Computed values

According to r2SCAN, Sr$_{2}$Ag$_{7}$In$_{12}$ in P$\bar{6}$, #174 has a ⟨q$_{Bader}$⟩(Sr) of 1.41 e, a ⟨q$_{Bader}$⟩(Ag) of -0.62 e and a ⟨q$_{Bader}$⟩(In) of 0.12 e.
At the r2SCAN level, BaRh6SiSb3 in P-6m2 shows a ⟨q$_{Bader}$⟩(Ba) of 1.16 e, a ⟨q$_{Bader}$⟩(Rh) of -0.44 e, a ⟨q$_{Bader}$⟩(Si) of 0.79 e and a ⟨q$_{Bader}$⟩(Sb) of 0.22 e.
According to r2SCAN, TbCo9Si4 in I4/mcm has a ⟨q$_{Bader}$⟩(Tb) of 1.72 e, a ⟨q$_{Bader}$⟩(Co) of -0.26 e and a ⟨q$_{Bader}$⟩(Si) of 0.17 e.
At the r2SCAN+U level, CoO(SO$_{4}$) in C2/c, #15 shows a ⟨q$_{Bader}$⟩(Co) of 1.83 e, a ⟨q$_{Bader}$⟩(S) of 4.08 e and a ⟨q$_{Bader}$⟩(O) of -1.18 e.